[r2SCAN-D4/SMD//B3LYP-D4] F⁻ attack on a Ti(OH)3-OTi(OH)3 cluster representing TiO2 with Ti–O bond rupture in aqueous medium, 3 further explicit waters, etchant at 1 mol/L, a path on which the metal first binds the new group (remark: this method missed its lab check; includes the metal's uptake of water; the metal may hold too few waters; forms with a further bridge, which can be much lower, were left out): Gibbs energy of the first transition state relative to the separated reactants (Ti-F forms, 25 °C) = 3.5 kJ/mol, Gibbs energy of the second transition state relative to the separated reactants (Ti-O breaks, 25 °C) = 26.7 kJ/mol, Gibbs energy of the product complex relative to the separated reactants (25 °C) = 2.3 kJ/mol
[PBEsol on HSE06 geometries] alpha-quartz SiO2 [P3221], Ir on Si's site, charge -2, spin 1/2, about C1 symmetry, nucleus: Ir with 4 O at 1.98 to 2.05 Å, part of the defect and with the most spin: net spin on the atom (in its Voronoi cell) = 0.741 electrons
[r2SCAN+rVV10] hydrogenated amorphous SiC with 42 atomic percent hydrogen (simulated as Si40C44H60), reaction Si-C + H2S → Si-SH + H-C of one molecule with one Si-C bond, at one 1.9 Å bond picked for a low transition state, with the attacked Si bonded to 4 C, and the leaving C to 4 Si at angles of 86°, 121° and 122° to the bond, with the molecule beside it, before it reacts (remark: the glass is a bond-switching model): Bader charge of the attacked Si = 2.72 e, Bader charge of the leaving C = -2.67 e, Bader charge of the molecule's S = 0.10 e, Bader charge of the transferred H = -0.05 e
[PBEsol on HSE06 geometries] aluminum nitride (AlN), complex formed by a Li dopant on an Al site and an O dopant on a N site, charge +1, spin 1, about Cs symmetry, nucleus: Al with 4 N at 1.87 to 1.92 Å, 1.92 Å from the atom with the most spin, mean of 2 alike (remark: the isotropic part lacks core polarization): isotropic ²⁷Al hyperfine coupling a = -9.17 MHz, axial ²⁷Al hyperfine coupling b (A∥ = a + 2b) = 0.79 MHz
[DFT-HSE06] silicon (Si), complex formed by a Ga substitutional and Ni at an interstitial site, charge 0, spin 1/2, about Cs symmetry, nucleus: Ga with 4 Si at 2.36 to 2.55 Å and 1 Ni at 2.37 Å, part of the defect, 2.37 Å from the atom with the most spin: net spin on the atom (in its Voronoi cell) = 0.105 electrons, net s spin on the atom (in its PAW sphere) = 0.002 electrons, net p spin on the atom (in its PAW sphere) = 0.085 electrons, net d spin on the atom (in its PAW sphere) = -0.001 electrons
[PBEsol + Landauer transport] W2N (fcc metal with ordered N in half of its octahedral holes)(001) / hcp Ru(0001) junction, listed from the bottom up, matched at 5:15 surface cells, strained by up to 1.8%, each crystal's close-packed rows turned from the last one's by 4° (remark: the same calculation in r2SCAN missed its lab check on sharp joins of pure metals; an idealized interface; may not be converged): specific resistance = 1.69 fΩ m², mean electron reflection probability (incident from the lower W2N) = 48.7 %, mean electron reflection probability (incident from the upper Ru) = 77.9 %, Landauer conductance per area = 0.3744 ×10¹⁵ S/m²
[r2SCAN+rVV10 on r2SCAN geometries] GaN(0001) at an Cl coverage of 3/4 relative to the outermost Ga atoms, one impact of a neutral 35 eV Ar atom, incident along the normal, on a line that passes 1.42 Å from Cl 1.8 Å above the top and 0.16 Å from Ga 0.1 Å below the top, slab at 0 K, at the moment of the greatest force on the projectile (remark: not checked against measurements; one trajectory, not a mean): potential energy (relative to the slab at rest and the projectile far away) = 14.28 eV
[RPBE at r2SCAN's lattice] indium phosphide (InP), P antisite on the In site, charge 0, C3v symmetry, local vibrational mode: the 2nd highest of 6, mostly of atoms other than the defect's P, 2-fold degenerate, in a phonon gap (remark: its lab check passed, but had no case like this): harmonic wavenumber (64-site cell, one k-point) = 283 cm-1
[LAK with a full core hole on r2SCAN geometries] amorphous Ga-Zn oxide (Ga:Zn = 1:1), O atom (neighbours Ga at 1.83 Å (which has 4 O), Zn at 1.92 Å (4 O), Zn at 2.00 Å (3 O); 3.23 Å from the defect) at an O vacancy (charge 0; the missing O was bonded to 4 Zn; nearest metals Zn at 1.8 Å, Zn at 1.8 Å, Zn at 1.9 Å, Zn at 3.0 Å and Ga at 3.3 Å), 1 eV broadening, energy scale calibrated to ZnO's measured peak (remark: such values missed their lab check; a learned potential made the glass): onset of the O K-edge absorption (where the cross-section reaches 0.25 Mb) = 531.61 eV, centroid of the O K-edge absorption (over 528 to 548 eV) = 538.72 eV, peak energy of the O K-edge absorption (1st of 4 peaks) = 533.1 eV, peak energy of the O K-edge absorption (2nd of 4 peaks) = 534.8 eV, peak energy of the O K-edge absorption (3rd of 4 peaks) = 538.1 eV, peak energy of the O K-edge absorption (4th of 4 peaks) = 545.4 eV
[PBEsol ΔSCF on r2SCAN+rVV10 geometries] bare Ir(111), C atom (in C2H5Ga; bonded to 2 H, C and Ga) of reacted GaEt3 (split into C2H5Ga (on Ir) and 2 × C2H5 (on Ir)), coverage 0.98 per nm² (remark: its lab check passed, but had no case like this; other products may be lower): core-level C 1s binding energy (from the Fermi level, calibrated to one measured line) = 283.79 eV
[optB88-vdW//rev-vdW-DF2] Cu(CH3C(O)CHC(CH2)O)(acac) adsorbed on Al/Cu-terminated θ-CuAl2(101), acac: acetylacetonate (remark: the same calculation in rev-vdW-DF2 missed its lab check; some starts fell apart, so it may be short-lived): formation energy (against Cu(s), CH4(g), H2O(g) and H2(g)) = 7.29 eV
[PBEsol on HSE06 geometries] monoclinic HfO2(001)/amorphous SiO2 stack, O vacancy (charge +2; 6.2 Å into the amorphous SiO2 from the interface; nearest its centre are Si at 2.1 Å, O at 2.3 Å and O at 2.5 Å) in a stack (remark: atoms' shifts narrowly missed their lab check; one small model of the interface; includes a wider rearrangement of the stack; atoms move off their sites): initial-state O 1s binding-energy shift caused by the defect (one atom 2.8 Å from the defect's centre, the 2nd highest in value of 3 sorts there) = 1.05 eV, initial-state O 1s binding-energy shift caused by the defect (one atom 2.8 Å from the defect's centre, the highest in value of 3 sorts there) = 2.14 eV, initial-state O 1s binding-energy shift caused by the defect (one atom 3.0 Å from the defect's centre) = 0.91 eV, initial-state Si 2p binding-energy shift caused by the defect (one atom 3.2 Å from the defect's centre, the lower in value of 2 sorts there) = 0.75 eV, initial-state Si 2p binding-energy shift caused by the defect (one atom 3.2 Å from the defect's centre, the higher in value of 2 sorts there) = 1.32 eV, initial-state Si 2p binding-energy shift caused by the defect (one atom 3.6 Å from the defect's centre) = 1.05 eV